First-principles data

[ωB97M-V//ωB97X-D3(BJ)] appearance of Cl⁺ from gaseous YCl2I under electron impact (co-products: YClI + 2 e⁻) (remark: not checked against measurements): thermochemical threshold at 0 K = 18.35 eV
[r2SCAN-D4//ωB97X-D3(BJ)] Fe⁺ + Br + 2e⁻ channel of gas-phase FeBr electron ionization (remark: not checked against measurements; includes a large, rough spin-orbit shift; a ground state's spin is unsure): thermochemical threshold at 0 K = 11.05 eV
[B2GP-PLYP-D3(BJ)//ωB97X-D3(BJ)] electron-capture-induced dissociation of vapor-phase In(OAc) into OAc and In⁻ (remark: not checked against measurements; an atom's spin-orbit lowering may be too small): thermochemical threshold at 0 K = 4.16 eV
[ωB97M-V//ωB97X-D3(BJ)] F-atom loss on electron ionization of gaseous IF3 (products: IF2⁺ + F + 2 e⁻) (remark: not checked against measurements): thermochemical threshold at 0 K = 12.83 eV
[r2SCAN-D4//ωB97X-D3(BJ)] NH2⁺ + SnF3 + 2e⁻ fragmentation channel of gas-phase SnF3(NH2) under electron impact (remark: not checked against measurements): thermochemical threshold at 0 K = 13.94 eV
[ωB97M-V//ωB97X-D3(BJ)] gas-phase dissociative ionization e⁻ + AlMe2(PH3) → AlMe(PH3) + CH3⁺ + 2 e⁻ (remark: not checked against measurements): thermochemical threshold at 0 K = 11.74 eV
[PBE0-D3(BJ)//ωB97X-D3(BJ)] the gas-phase dissociative ionization e⁻ + TiOCl → TiO⁺ + Cl + 2 e⁻ (remark: not checked against measurements): thermochemical threshold at 0 K = 11.48 eV
[r2SCAN-D4//ωB97X-D3(BJ)] gas-phase dissociative electron attachment e⁻ + HfCl2(NEtMe) → HfCl2 + NEtMe⁻ (remark: not checked against measurements): thermochemical threshold at 0 K = 3.62 eV
[ωB97M-V//ωB97X-D3(BJ)] gas-phase dissociative electron attachment e⁻ + ScCp → Sc + Cp⁻ (remark: not checked against measurements): thermochemical threshold at 0 K = 1.64 eV
[ωB97M-V//ωB97X-D3(BJ)] gas-phase dissociative electron attachment e⁻ + Ru(MeCp)(NH2) → Ru(MeCp) + NH2⁻ (remark: not checked against measurements): thermochemical threshold at 0 K = 3.27 eV
[PBE0-D3(BJ)//ωB97X-D3(BJ)] electron-attachment-induced cleavage of vapor-phase CoH2 into neutral CoH and the atomic hydrogen anion (remark: not checked against measurements): thermochemical threshold at 0 K = 1.78 eV
[ωB97M-V//ωB97X-D3(BJ)] gas-phase dissociative electron attachment e⁻ + pyrrolidine → NC4H8 + H⁻ (remark: not checked against measurements): thermochemical threshold at 0 K = 3.06 eV
[ωB97M-V//ωB97X-D3(BJ)] gas-phase dissociative electron attachment e⁻ + GeMe3Et → GeMe2Et⁻ + CH3 (remark: not checked against measurements): thermochemical threshold at 0 K = 2.18 eV
[B2GP-PLYP-D3(BJ)//ωB97X-D3(BJ)] gas-phase dissociative ionization e⁻ + AlCl(NHtBu) → AlCl⁺ + NHtBu + 2 e⁻ (remark: not checked against measurements): thermochemical threshold at 0 K = 11.42 eV
[r2SCAN-D4//ωB97X-D3(BJ)] gas-phase ion-pair formation e⁻ + Ru(MeCp)H → Ru(MeCp)⁺ + H⁻ + e⁻ (remark: not checked against measurements): thermochemical threshold at 0 K = 8.15 eV
[CCSD(T)//ωB97X-D3(BJ)] the gas-phase dissociative electron attachment e⁻ + CCl2BrI → CCl2Br + I⁻ (remark: not checked against measurements): thermochemical threshold at 0 K = -1.30 eV
[PBE0-D3(BJ)//ωB97X-D3(BJ)] Cl-atom loss on electron ionization of gaseous HfCl4(CO) (products: HfCl3(CO)⁺ + Cl + 2 e⁻) (remark: not checked against measurements): thermochemical threshold at 0 K = 11.78 eV
[r2SCAN-D4//ωB97X-D3(BJ)] gas-phase dissociative ionization e⁻ + Ga(allyl)Me2 → Ga(allyl)Me + CH3⁺ + 2 e⁻ (remark: not checked against measurements): thermochemical threshold at 0 K = 13.08 eV
[PBE0-D3(BJ)//ωB97X-D3(BJ)] gas-phase ion-pair formation e⁻ + SnMeBr3 → SnBr3⁻ + CH3⁺ + e⁻ (remark: not checked against measurements): thermochemical threshold at 0 K = 8.74 eV
[CCSD(T)//ωB97X-D3(BJ)] gas-phase DEA channel Y(OH)3 + e⁻ → Y(OH)2 + OH⁻ (remark: not checked against measurements): thermochemical threshold at 0 K = 3.57 eV
[B2GP-PLYP-D3(BJ)//ωB97X-D3(BJ)] gas-phase dissociative electron attachment e⁻ + Hf(OMe)3(SMe) → Hf(OMe)2(SMe)⁻ + OCH3 (remark: not checked against measurements): thermochemical threshold at 0 K = 4.80 eV
[ωB97M-V//ωB97X-D3(BJ)] gas-phase dissociative electron attachment e⁻ + Mo(NtBu)(OH)2 → Mo(OH)2⁻ + NtBu (remark: not checked against measurements; a ground state's spin is unsure): thermochemical threshold at 0 K = 3.90 eV
[PBE0-D3(BJ)//ωB97X-D3(BJ)] gas-phase dissociative electron attachment e⁻ + ZrCp(OH)3 → Zr(OH)3⁻ + Cp (remark: not checked against measurements): thermochemical threshold at 0 K = 3.64 eV
[PBE0-D3(BJ)//ωB97X-D3(BJ)] gas-phase dissociative ionization e⁻ + CoCl2(OMe2) → CoCl2 + Me2O⁺ + 2 e⁻ (remark: not checked against measurements): thermochemical threshold at 0 K = 10.44 eV